We ran r2SCAN on Zr8Pt3Ag [#123] and found that its calculated band gap is 0.00 eV.

We ran HSE06 on C7H4IN [P21/c] and found that its calculated band gap is 3.94 eV.

When C14H14CdN4S2 [#14] is calculated with HSE06, the calculated band gap is 4.67 eV.

When CaHg3Cl8 [#8] is calculated with r2SCAN+rVV10, the calculated band gap is 2.59 eV.

When K3Ag2FeCl9 [#12] is calculated with HSE06, the calculated band gap is 0.00 eV.

When NaHg2O2Cl [#180] is calculated with r2SCAN, the calculated band gap is 2.47 eV.

When YCrAs3 [#26] is calculated with HSE06, the calculated band gap is 0.00 eV.

We ran r2SCAN on V5Mo4Fe [P4/mmm] and found that its calculated band gap is 0.00 eV.

We ran HSE06 on Rb3KTl2Cl6 [C2/m] and found that its calculated band gap is 4.91 eV.

We ran HSE06 on Bi3AlSb2O11 [#7] and found that its calculated band gap is 4.29 eV.

When BaAu2F12 [#1] is calculated with HSE06, the calculated band gap is 4.09 eV.

We ran GW (G0W0@HSE06) on TiNbO4 [I41md] and found that its calculated band gap is 1.48 eV.

We ran r2SCAN on Rh2Pt [Pnma] and found that its calculated band gap is 0.00 eV.

We ran HSE06 on InGaThBr6 [P-31c] and found that its calculated band gap is 3.48 eV.

We ran r2SCAN+rVV10 on C11H10O4 [#2] and found that its calculated band gap is 2.76 eV.

We ran HSE06 on La3As5O12 [#217] and found that its calculated band gap is 4.10 eV.

We ran r2SCAN+U on LaCu3Rh4O12 [Im-3] and found that its calculated band gap is 0.00 eV.

When C8H9ClN4O [#2] is calculated with HSE06, the calculated band gap is 4.34 eV.

We ran r2SCAN on CaSb2O4 [#135] and found that its calculated band gap is 2.96 eV.

When BaMg3Sn2 [C2/m] is calculated with r2SCAN, the calculated band gap is 0.00 eV.

When K3NpPu3S8 [#166] is calculated with HSE06, the calculated band gap is 1.86 eV.

When Li2PaTaO6 [#14] is calculated with HSE06, the calculated band gap is 4.89 eV.

We ran HSE06 on Cs2K4Zn2O5 [#12] and found that its calculated band gap is 3.14 eV.

As measured, ZnSb (Pbca) has a band gap of 0.56 eV. When ZnSb [#2] is calculated with HSE06, the calculated band gap is 0.00 eV.

When C20H28Br2N8 [P-1] is calculated with HSE06, the calculated band gap is 3.78 eV.

When C7H7NO [#14] is calculated with HSE06, the calculated band gap is 3.86 eV.

When Cs2GeP2 [#72] is calculated with HSE06, the calculated band gap is 1.91 eV.

When Ba2Au7Ga [#115] is calculated with HSE06, the calculated band gap is 0.00 eV.

We ran HSE06 on LaEu2TaO6 [#12] and found that its calculated band gap is 1.99 eV.

We ran GW (G0W0@r2SCAN) on ZnIn2SeS3 [#1] and found that its calculated band gap is 2.71 eV.

When Co9Te16 [#10] is calculated with r2SCAN, the calculated band gap is 0.00 eV.

When Cs2Se3 [#36] is calculated with r2SCAN+rVV10, the calculated band gap is 1.02 eV.